Computed values

BaLiSb (P6₃/mmc)
functional: a fit to the RPA's screening (on r2SCAN's bands)
screening wave vector: 1.11 Å⁻¹

CaCs₂SbI (P4/nmm)
functional: HSE06 hybrid DFT
calculated smallest direct band-gap energy E_g,dir: 2.49 eV

PtZnLa₂O₆ (P2₁/c)
functional: DFT (PBE)
net spin moment: 0.00 μB/atom

Li8Sb2O9 (P-1)
functional: evGW0
calculated band gap: 6.33 eV